DFT results

The reaction [C4H9S]* + ZnEt2 → Et* + [C4H9S]ZnEt (ZnEt2 = diethylzinc) at a full inhibitor layer of butanethiol (bound by BuSH + OH* → C4H9S* + H2O; 3.3 per nm²), less one molecule per cell, on amorphous HfO2 with 6.7 OH/nm² (1.19 nm² periodic slab, gas held at 10 Pa) was studied in transition-state theory on HSE06-D3(BJ)//r²SCAN+rVV10 (remark: not checked against measurements; one patch of a glass that a learned potential made; the product can fall back, so it assumes a further step that takes 1 s; with estimated vibrations), where its log10 of the net rate per site in s⁻¹, ignoring competing reactions (150 °C) equals -15.1, its log10 of the net rate per site in s⁻¹, ignoring competing reactions (250 °C) equals -14.4 and its log10 of the net rate per site in s⁻¹, ignoring competing reactions (350 °C) equals -11.5. Within transition-state theory on r²SCAN+rVV10, the reaction MoO2Br2 → MoO2Br* + Br* at a full inhibitor layer of bis(dimethylamino)dimethylsilane (bound by SiMe2(NMe2)2 → SiC4H12N* + C2H6N*; 1.3 per nm²), less one molecule per cell, on bare (110) face of tungsten (1.48 nm² periodic slab, gas held at 10 Pa) (remark: not checked against measurements; an unconfirmed saddle; other bonds change too; with estimated vibrations) is found to have a log10 of the net rate per site in s⁻¹, ignoring competing reactions (250 °C) of 4.1, a log10 of the net rate per site in s⁻¹, ignoring competing reactions (400 °C) of 4.1 and a log10 of the net rate per site in s⁻¹, ignoring competing reactions (550 °C) of 3.9.